DFT results

Co2FeAl [Fm-3m] by LDA → volume 10.8 Å³ per atom
tetragonal strontium lithium oxide SrLi2O2 [I4_1/amd, #141] by SevenNet-l3i5 (machine-learned potential) → bulk modulus 66 GPa
tetragonal AgGaSiSe4 [I-4, #82] by HISS → computed band gap 3.19 eV [experiment: AgGaSiSe4 (orthorhombic): band gap 2.63 eV]
chalcopyrite MgGeAs2 by HSE06 (remark: without LO-TO splitting) → highest zone-center phonon frequency 295 cm⁻¹
orthorhombic Pb4GeSn3 [Amm2, #38], biaxial ε∥ = -0.8%, (010) plane by r2SCAN → longest distance from Pb to its first shell of neighbours 2.990 Å, strain normal to the (010) plane 0.594 %
orthorhombic CaMn2NP [Cmcm, #63] by r2SCAN (remark: doubtful) → bulk modulus 91 GPa
cubic CH4 [I-43m, #217] by PET-OMat-S+D3(BJ) (machine-learned potential) → lowest optical phonon at the zone centre (negative if imaginary) 177.9 cm⁻¹
tetragonal MgY2SiN4 [I-42m, #121] by PBEsol → mean electron effective mass 0.30 electron masses